First-principles data

Ziman's formula (on r²SCAN's electron-phonon coupling, with PBEsol's spin-orbit correction) run on Au4Pd2Ca (I4/mmm) finished: temperature coefficient of the phonon-limited resistivity at 300 K (r2SCAN, with any spin-orbit correction) = 0.345 % per K
Ziman's formula (on r²SCAN's electron-phonon coupling, with PBEsol's spin-orbit correction) run on ZrPt8 (I4/mmm) finished: temperature coefficient of the phonon-limited resistivity at 300 K (r2SCAN, with any spin-orbit correction) = 0.348 % per K
Ziman's formula (on r²SCAN's electron-phonon coupling, with PBEsol's spin-orbit correction) run on HfReSi (P-62m) finished: temperature coefficient of the phonon-limited resistivity at 300 K (r2SCAN, with any spin-orbit correction) = 0.384 % per K
Ziman's formula (on r²SCAN's electron-phonon coupling, with PBEsol's spin-orbit correction) run on Sn3Zr2Si (Pmma) finished: temperature coefficient of the phonon-limited resistivity at 300 K (r2SCAN, with any spin-orbit correction) = 0.368 % per K
Ziman's formula (on r²SCAN's electron-phonon coupling, with PBEsol's spin-orbit correction) run on TaPd9Sn2 (P4/mmm) finished: temperature coefficient of the phonon-limited resistivity at 300 K (r2SCAN, with any spin-orbit correction) = 0.353 % per K
Ziman's formula (on r²SCAN's electron-phonon coupling, with PBEsol's spin-orbit correction) run on Hf2N (Pnnm) finished: temperature coefficient of the phonon-limited resistivity at 300 K (r2SCAN, with any spin-orbit correction) = 0.405 % per K
Ziman's formula (on r²SCAN's electron-phonon coupling, with PBEsol's spin-orbit correction) run on ullmannite-type PdSbSe finished: temperature coefficient of the phonon-limited resistivity at 300 K (r2SCAN, with any spin-orbit correction) = 0.355 % per K
Ziman's formula (on r²SCAN's electron-phonon coupling, with PBEsol's spin-orbit correction) run on Si3Te4 (R-3m) finished: temperature coefficient of the phonon-limited resistivity at 300 K (r2SCAN, with any spin-orbit correction) = 0.354 % per K
Ziman's formula (on r²SCAN's electron-phonon coupling, with PBEsol's spin-orbit correction) run on CsCl-type LiHg (Pm-3m) finished: temperature coefficient of the phonon-limited resistivity at 300 K (r2SCAN, with any spin-orbit correction) = 0.348 % per K
Ziman's formula (on r²SCAN's electron-phonon coupling, with PBEsol's spin-orbit correction) run on Sc2SbSe (Pmmn) finished: temperature coefficient of the phonon-limited resistivity at 300 K (r2SCAN, with any spin-orbit correction) = 0.374 % per K
Ziman's formula (on r²SCAN's electron-phonon coupling, with PBEsol's spin-orbit correction) run on SnGaCa (P63/mmc) finished: temperature coefficient of the phonon-limited resistivity at 300 K (r2SCAN, with any spin-orbit correction) = 0.352 % per K
Ziman's formula (on r²SCAN's electron-phonon coupling, with PBEsol's spin-orbit correction) run on AuSb (Fm-3m) finished: temperature coefficient of the phonon-limited resistivity at 300 K (r2SCAN, with any spin-orbit correction) = 0.341 % per K